Computed values

Zr4NbFe5 (space group P4/mmm) was studied in r²SCAN, where its shear modulus equals 55.1 GPa, its Young's modulus equals 146 GPa, its Poisson's ratio (μ) equals 0.33, its density equals 7.74 g/cc, its inverse volume compressibility equals 141 GPa and its A^U equals 1.0.

KCdClF2 (space group P4/mmm) was studied in r2SCAN shifted to the HSE06 gap, where its photon energy at which the direct absorption coefficient reaches 1 μm⁻¹ equals 5.76 eV, its calculated excess of the optical onset over the energy gap equals 1.14 eV, its photon energy at which the direct absorption coefficient reaches 10 μm⁻¹ equals 6.42 eV, its direct contribution to the absorption coefficient at 589 nm equals 0.00 per μm and its photovoltaic efficiency limit of a 0.5 μm film from direct optical transitions equals 0.0 %.

Within r²SCAN, FeNi (space group P6_3/mmc) is found to have a Re(ε) at 633 nm of -6.1 and an ε″(633 nm) of 19.

Within r²SCAN, NdAg2Si2 (space group I4/mmm) is found to have an imaginary part of the dielectric constant due to interband transitions at 0.5 eV of 23, an imaginary part of the dielectric constant due to interband transitions at 0.75 eV of 30, an imaginary part of the dielectric constant due to interband transitions at 1 eV of 25, an imaginary part of the dielectric constant due to interband transitions at 1.25 eV of 21, an imaginary part of the dielectric constant due to interband transitions at 1.5 eV of 21 and an imaginary part of the dielectric constant due to interband transitions at 2 eV of 14.